DFT results

r²SCAN with HSE06 band edges predicts that a Cl_O center in ferroelectric LiTaO3 in R3c (in the growth that favours it most, with chemical potentials relative to the elements of -2.38 eV for Cl and -4.2 eV for O) (remark: not converged with the cell's size; not checked against measurements) has a formation energy (charge +1, Fermi level at VBM) of -2.26 eV and a formation energy (E_F = E_g/2) of 0.46 eV.

r²SCAN+rVV10 gives bis(ethylcyclopentadienyl)ruthenium adsorbed on a full inhibitor layer of trichloro(propyl)silane (bound by Si(nPr)Cl3 → SiC3H7Cl* + 2 Cl*; 1.3 per nm²) on clean Ru(0001) surface (1.57 nm² cell) (remark: not checked against measurements) an adsorption energy of the intact molecule, negative when bound of -1.73 eV.

HSE predicts that the (Zn_Al + Vac_Al) complex in wurtzite AlN in P63mc (in the lowest form on its migration path) (remark: the pair may not be bound; a rival form or path lies close; not checked against measurements) has a minimum principal component of the elastic dipole tensor, charge state -4, Fermi level at the valence band maximum (positive for expansion) of -10.4 eV, a median eigenvalue of P_ij for q = -4 and E_F = E_v (positive = lattice expansion) of 33.8 eV and a P_max(q = -4, E_F = E_VBM), largest eigenvalue of the elastic dipole tensor (positive = expansion) of 34.1 eV.

r²SCAN predicts that the coherent twin boundary on (111) in Pt3Ti in Pm-3m (remark: not checked against measurements) has a fault energy per unit area of -42.9 mJ/m².

TASK predicts that interstitial H near SiO2 on Si-strained Si0.5Ge0.5(001) (2.1 Å into the Si0.5Ge0.5 from interface 1, bonded to 2 Si at charge +1, bonded to 1 Si at charge -1) (remark: one site in one model; one charge is only metastable; includes a wider rearrangement of the stack; its depth differs with its charge; the same calculation in HSE06 missed its lab check) has a (0/-1) charge transition level above the VBM of Si0.5Ge0.5 of -0.03 eV.

transition-state theory on optB88-vdW//r²SCAN+rVV10 gives the reaction O-H* + RuCpEt(CO)2 → O-RuEt(CO)2* + CpH (RuCpEt(CO)2 = dicarbonyl(cyclopentadienyl)(ethyl)ruthenium) at a full inhibitor layer of (dimethylamino)trimethylsilane (bound by SiMe3(NMe2) + H* → SiC3H9* + C2H7N; 2.8 per nm²) on amorphous SiO2 surface bearing 4.1 OH groups per nm² (1.45 nm² cell, gas at 10 Pa) (remark: not checked against measurements; a higher saddle may lie on the way; an unconfirmed saddle; one patch of a glass that a learned potential made; the slab has a lower form; with estimated vibrations) an Arrhenius activation energy of the surface reaction starting from the adsorbed state at 250 °C of 3.10 eV, a log10 of the surface reaction rate constant relative to the adsorbed state, k in s⁻¹, T = 250 °C of -17.9, a log10 of the rate constant of the reverse reaction in s⁻¹ at 250 °C of 8.1 and a log10 of the reactive sticking coefficient at 250 °C of -28.9.

rev-vdW-DF2 predicts that the splitting of SiBrCH3* into CH3* and SiBr* on the C54-TiSi2(111) surface with silicon as the outermost layer (remark: this method missed its lab check) has an E_TS − E_IS, with the adsorbed reactant as initial state of 1.35 eV.

harmonic transition-state theory on optB88-vdW//rev-vdW-DF2 gives the reaction Rh(EtCp)* → Rh* + (EtCp)* on Rh(111) (remark: the same calculation in rev-vdW-DF2 missed its lab check on barriers; DFT didn't follow the whole path) a decadic logarithm of the forward rate coefficient in s⁻¹ at 200 °C of 2.7, a decadic logarithm of the forward rate coefficient in s⁻¹ at 300 °C of 4.4, a decadic logarithm of the forward rate coefficient in s⁻¹ at 400 °C of 5.6 and a log₁₀(k_−1/s⁻¹), reverse step, per site with θ = 1 for each reacting adsorbate, T = 300 °C of 6.9.

RPBE on rescaled r²SCAN geometries predicts that a free-standing 0.61 nm diameter [110] nanowire of PtAl in P213 (14 atoms per repeat, as Al7Pt7, 300 K, current along the wire) (remark: not checked against measurements; partly reconstructed from the ideal cut) has a ballistic conductance at E − E_F = -0.2 eV of 2.63 G₀, a ballistic conductance at E − E_F = -0.1 eV of 2.18 G₀, a ballistic conductance at E − E_F = +0.1 eV of 1.45 G₀ and a ballistic conductance at E − E_F = +0.2 eV of 3.31 G₀.

rev-vdW-DF2 predicts that the reaction Al(CH3CH(CH2)CH3)* → Al* + CH3CH(CH2)CH3* on Al-terminated θ-CuAl2(001) (remark: the saddle has no imaginary mode on a rigid slab) has a TS Al···C distance (bond cleavage) of 2.35 Å, a Bader charge on the adsorbate in the transition state (net) of -0.34 e and a ZPE difference between transition state and initial state of -0.03 eV.

PBEsol on r²SCAN+rVV10 geometries predicts that a nonpolar o-phase (Pbcn) HfO2 (100) film with 5 layers of metal ions and vacuum on both sides (indexed on a 4.9 × 5.7 × 5.2 Å cell, bare) (remark: not checked against measurements) has a surface energy γ (mean of both faces) of 1.93 J m-2, a ΔE vs. bulk monoclinic (P21/c) of 849.1 meV per cation, a relative energy of the parent bulk polymorph, referenced to bulk monoclinic P21/c of 133.1 meV per cation and an absolute electrostatic potential energy difference between the vacuum regions on either side of the slab of 0.00 eV.

HSE predicts that a Rh_Al center in sapphire (Al2O3) (net spin 1 μB at charge +1 and 0 μB at charge 0) has a mass-weighted lattice relaxation ΔQ between the +1 and 0 charge states of 0.82 amu^½ Å and a peak atomic displacement for the +1/0 charge-state pair of 0.06 Å.

HSE06 on r²SCAN+rVV10 geometries predicts that an unsupported ultrathin film of rutile-phase TiO2 (P42/mnm) consisting of 6 cation planes parallel to (100) (in-plane lattice relaxed, with areas as cut, bare) (remark: not checked against measurements; the k-mesh can miss a band edge) has a mean electron affinity χ of the two faces, referenced to the bulk conduction band minimum of 5.12 eV.

HSE06 on r²SCAN geometries predicts that an O atom (bonded to 1 In and 3 Zn at 1.88 to 2.32 Å) in amorphous In-Ga-Zn oxide (In:Ga:Zn = 5:1:6) (defect-free, quenched sample 1) (remark: such values missed their lab check; a learned potential made the glass) has a ¹⁷O C_Q of 3.66 MHz.

LAK + Boltzmann transport with a constant mean free path predicts that La3Sn4 in Cmcm (r2SCAN structure, axes a < b < c) (remark: not checked against measurements) has a [ρ(B) − ρ(0)]/ρ(0) (orbital, B ⊥ J, mean of three axes, Bλ = 100 T nm) of 2.1 %, a [ρ(B) − ρ(0)]/ρ(0) (orbital, B ⊥ J, mean of three axes, Bλ = 1000 T nm) of 46 %, a three-axis-averaged longitudinal orbital magnetoresistance at Bλ = 100 T·nm of 0.78 % and a three-axis-averaged longitudinal orbital magnetoresistance at Bλ = 1000 T·nm of 9.1 %.

HSE gives an O_i center in 4H-SiC (4H polytype, charge +1, spin 1/2, about Cs symmetry, nucleus: Si with 4 C at 1.86 to 1.89 Å, 4.41 Å from the atom with the most spin, mean of 2 alike) an atomic spin population (Voronoi partitioning) of 0.007 electrons, a s-projected spin magnetization within the atom's PAW sphere of 0.002 electrons, a p-projected spin magnetization within the atom's PAW sphere of 0.004 electrons and a d contribution to the site's PAW-sphere spin magnetisation of 0.001 electrons.

r²SCAN predicts that the ruthenium impurity at the asymmetric Σ9 CSL boundary on (111)/(-1-15), tilted about [1-10], in fcc Cu (substituting for Cu 1.2 Å from the boundary plane, one solute atom per 1.00 nm²) (remark: this method missed its lab check) has a segregation energy relative to a substitutional site in bulk Cu (negative = favorable segregation) of -0.08 eV.

r²SCAN+rVV10 gives Gd-substituted wurtzite AlN (33.3% cation-site substitution) ((0001) film at +1% biaxial strain, one quasi-random Al32Gd16N48 cell, single domain) (remark: not checked against measurements) a piezoelectric stress constant e33 of 1.99 C/m2, a piezoelectric stress constant e31 of -0.73 C/m2, a piezoelectric stress constant e15 of -0.38 C/m2 and a thin-film piezoelectric stress constant e31,f (clamped) of -1.72 C/m2.

r²SCAN on r²SCAN+rVV10 geometries predicts that one H2O molecule in amorphous Ta2O5 (at one cell's lowest site, centred 2.3 Å from the nearest atom of the undisturbed glass, closest contact H to O 1.75 Å) (remark: not checked against measurements; a learned potential made the glass; for the intact gas, which may also react with the glass) has an insertion energy (from the gas phase, negative when bound) of -0.95 eV.

HSE06 on r²SCAN geometries gives a Ga atom (bonded to 4 O; 3.13 Å from the defect) at interstitial H (charge -1; as H on metal; nearest metals Zn at 1.6 Å, Zn at 1.9 Å, Ga at 2.2 Å, Ga at 3.0 Å and Ga at 3.1 Å) in amorphous Ga-Zn oxide (Ga:Zn = 1:1) (remark: such values missed their lab check; a learned potential made the glass; usually not the lowest form at this charge) a ⁷¹Ga quadrupolar coupling constant C_Q of -15.7 MHz.

harmonic transition-state theory on r²SCAN+rVV10//rev-vdW-DF2 predicts that the F-transfer step from adsorbed AlHF to the Mo(110) surface, AlHF* → AlH* + F* (remark: the same calculation in rev-vdW-DF2 missed its lab check on barriers) has a decadic logarithm of the forward rate coefficient in s⁻¹ at 200 °C of 0.7, a decadic logarithm of the forward rate coefficient in s⁻¹ at 300 °C of 2.8, a decadic logarithm of the forward rate coefficient in s⁻¹ at 400 °C of 4.2 and a log₁₀(k_−1/s⁻¹), reverse step, per site with θ = 1 for each reacting adsorbate, T = 300 °C of 8.7.

PBEsol on r²SCAN+rVV10 geometries predicts that a perovskite SrTiO3/BaTiO3 (001) superlattice (3 and 1 cation planes in turn, stress-free, space group Cm, pseudocubic axes a ≤ b) (remark: not checked against measurements; its symmetry isn't settled) has an average Born effective charge of Sr along the a axis of 2.56 e, an average Z*_bb(Sr) of 2.56 e, an average Born effective charge of Sr along the c axis of 2.58 e, an average Born effective charge of Ba along the a axis of 2.80 e, an average Z*_bb(Ba) of 2.80 e and an average Born effective charge of Ba along the c axis of 2.73 e.

r²SCAN predicts that a Mo_Al center in Al5Mo in R-3c (site of multiplicity 12 and symmetry 3.) has a relaxation volume in a 192-site supercell of 0.8 Å^3.

harmonic transition-state theory on rev-vdW-DF2 predicts that Al(C2H5)3F* + TaF4* → Al(C2H5)2F* + Ta(C2H5)F4* on Al3Ta(110) (Al termination) (remark: this method missed its lab check on barriers; the saddle is only one stage's, and another may be higher; DFT didn't follow the whole path) has a log10 of the forward rate constant in site⁻¹ s⁻¹ at 200 °C and unit coverages of 4.9, a log10 of the forward rate constant in site⁻¹ s⁻¹ at 300 °C and unit coverages of 6.2, a log10 of the forward rate constant in site⁻¹ s⁻¹ at 400 °C and unit coverages of 7.1 and a log₁₀(k_−1/s⁻¹), reverse step, per site with θ = 1 for each reacting adsorbate, T = 300 °C of 5.1.